{"formula": "Si2CN4 (silicon carbodiimide nitride)", "sg": "Aea2", "case": "boron replacing carbon (B_C), using elemental reference phases for the atomic chemical potentials", "xc": "rev-vdW-DF2 with HSE06 band edges", "remark": "not checked against measurements", "midgap formation energy [eV]": -0.70, "q minimizing the formation energy E_f(q) at EF = Eg/2 above the VBM [e]": -1}
{"formula": "α-gallium oxide", "sg": "R-3c", "case": "hydrogen interstitial (H_i), using elemental reference phases for the atomic chemical potentials", "xc": "r2SCAN with HSE06 band edges", "remark": "not checked against measurements", "midgap formation energy [eV]": -0.21, "q minimizing the formation energy E_f(q) at EF = Eg/2 above the VBM [e]": 1}
{"formula": "ZrO2", "sg": "Pca21", "case": "vanadium (V, which isn't a vacancy) on Zr's site, with the pure elements as reservoirs", "xc": "r2SCAN with HSE06 band edges", "remark": "not checked against measurements", "midgap formation energy [eV]": 4.16, "q minimizing the formation energy E_f(q) at EF = Eg/2 above the VBM [e]": 0.00}
{"formula": "α-quartz germanium dioxide", "case": "tantalum replacing germanium (Ta_Ge), using elemental reference phases for the atomic chemical potentials", "xc": "rev-vdW-DF2 with HSE06 band edges", "remark": "not checked against measurements", "midgap formation energy [eV]": -4.29, "q minimizing the formation energy E_f(q) at EF = Eg/2 above the VBM [e]": 1}
{"formula": "cuprite cuprous oxide", "case": "potassium replacing copper (K_Cu), using elemental reference phases for the atomic chemical potentials", "xc": "HSE06", "remark": "not checked against measurements", "midgap formation energy [eV]": -0.31, "q minimizing the formation energy E_f(q) at EF = Eg/2 above the VBM [e]": 0.00, "ΔEf(q = 0) with the Fermi energy at the VBM [eV]": -0.31}
{"formula": "alpha-tellurium dioxide", "case": "yttrium replacing tellurium (Y_Te), using elemental reference phases for the atomic chemical potentials", "xc": "rev-vdW-DF2 with HSE06 band edges", "remark": "not converged with the cell's size; not checked against measurements", "midgap formation energy [eV]": -6.74, "q minimizing the formation energy E_f(q) at EF = Eg/2 above the VBM [e]": -1}
{"formula": "3R-MoS2", "sg": "R3m", "case": "Si on S's site, on the 3a site with 3 Mo neighbours at a mean 2.40 Å, with the pure elements as reservoirs", "xc": "HSE06", "remark": "a lower state may be missing; not checked against measurements", "midgap formation energy [eV]": 2.93, "q minimizing the formation energy E_f(q) at EF = Eg/2 above the VBM [e]": -1, "ΔEf(q = 0) with the Fermi energy at the VBM [eV]": 3.27, "ΔEf(q = -1) with the Fermi energy at the VBM [eV]": 3.60, "ΔEf(q = -2) with the Fermi energy at the VBM [eV]": 4.64}
{"formula": "C-type yttrium oxide", "case": "ruthenium replacing yttrium (Ru_Y), Wyckoff 8a site with 6 O neighbours, mean distance 2.28 Å, chemical potentials set to the elemental phases", "xc": "rev-vdW-DF2 with HSE06 band edges", "remark": "not checked against measurements", "midgap formation energy [eV]": 8.38, "q minimizing the formation energy E_f(q) at EF = Eg/2 above the VBM [e]": 1}
{"formula": "baddeleyite-type hafnium oxide", "case": "barium replacing hafnium (Ba_Hf), using elemental reference phases for the atomic chemical potentials", "xc": "rev-vdW-DF2 with HSE06 band edges", "remark": "not converged with the cell's size; not checked against measurements", "midgap formation energy [eV]": 6.16, "q minimizing the formation energy E_f(q) at EF = Eg/2 above the VBM [e]": -2}
{"formula": "GaAs (gallium arsenide)", "case": "platinum replacing gallium (Pt_Ga), using elemental reference phases for the atomic chemical potentials", "xc": "r2SCAN with HSE06 band edges", "remark": "not checked against measurements", "midgap formation energy [eV]": 1.90, "q minimizing the formation energy E_f(q) at EF = Eg/2 above the VBM [e]": 0.00}
{"formula": "ordered Ge0.25Si0.75", "sg": "P-4m2", "case": "lanthanum replacing germanium (La_Ge), atomically ordered alloy, each species in equilibrium with its pure elemental phase", "xc": "r2SCAN with HSE06 band edges", "remark": "not converged with the cell's size; not checked against measurements", "midgap formation energy [eV]": 2.43, "q minimizing the formation energy E_f(q) at EF = Eg/2 above the VBM [e]": 1}
{"formula": "GaSb (gallium antimonide)", "case": "boron replacing antimony (B_Sb), using elemental reference phases for the atomic chemical potentials", "xc": "rev-vdW-DF2 with HSE06 band edges", "remark": "an unsure finite-size correction; not checked against measurements", "midgap formation energy [eV]": 1.24, "q minimizing the formation energy E_f(q) at EF = Eg/2 above the VBM [e]": -2}
{"formula": "3C-SiC", "sg": "F-43m", "case": "Ni on Si's site, with the pure elements as reservoirs", "xc": "HSE06", "remark": "a hybrid suits this metal reservoir poorly; not checked against measurements", "midgap formation energy [eV]": 4.42, "q minimizing the formation energy E_f(q) at EF = Eg/2 above the VBM [e]": -1, "ΔEf(q = +2) with the Fermi energy at the VBM [eV]": 3.98, "ΔEf(q = +1) with the Fermi energy at the VBM [eV]": 4.09, "ΔEf(q = 0) with the Fermi energy at the VBM [eV]": 4.59, "ΔEf(q = -1) with the Fermi energy at the VBM [eV]": 5.53}
{"formula": "rhombohedral yttrium oxyfluoride", "sg": "R-3m", "case": "antimony replacing yttrium (Sb_Y), using elemental reference phases for the atomic chemical potentials", "xc": "r2SCAN with HSE06 band edges", "remark": "not checked against measurements", "midgap formation energy [eV]": 7.25, "q minimizing the formation energy E_f(q) at EF = Eg/2 above the VBM [e]": 0.00}
{"formula": "InP (indium phosphide)", "case": "arsenic replacing phosphorus (As_P), using elemental reference phases for the atomic chemical potentials", "xc": "rev-vdW-DF2 with HSE06 band edges", "remark": "not checked against measurements", "midgap formation energy [eV]": 0.08, "q minimizing the formation energy E_f(q) at EF = Eg/2 above the VBM [e]": 0.00}
{"formula": "zinc-blende BP", "sg": "F-43m", "case": "Ru on B's site, with the pure elements as reservoirs", "xc": "r2SCAN with HSE06 band edges", "remark": "not checked against measurements", "midgap formation energy [eV]": 2.82, "q minimizing the formation energy E_f(q) at EF = Eg/2 above the VBM [e]": 1}